DFT results

A sheet of SnO (on the lattice of CdO) was studied in HSE06, where its calculated smallest direct gap equals 3.179 eV.